Crystal, Symmetry, Method, Remark, Result
Mn₂CuNaO₆, R3, r2SCAN+U, the magnetic order is undecided, magnetic moment 0.4 μB per atom
Gd₂BrCl₃, P3m1, DFT-r2SCAN, the magnetic order is undecided, magnetic moment 2.7 μB per atom
BeEuSiO₄, I4̄, the free ion's multiplets, -, free f ion's effective moment at 300 K 7.9 μB
HgCs₂Cl₂, P4/nmm, r2SCAN+rVV10, -, formation energy -1.8 eV per atom